{"formula": "a single Ir adatom on Ir(111) under 1.5% of biaxial compression", "xc": "r2SCAN+rVV10", "distance to the nearest Ir atom (at the easiest hop's saddle) [Å]": 2.41, "height above the clean surface's outermost atom (at the easiest hop's saddle) [Å]": 1.97, "Bader charge (at the easiest hop's saddle) [e]": -0.03, "magnitude of its Hirshfeld spin moment (at the easiest hop's saddle) [μB]": 1.21}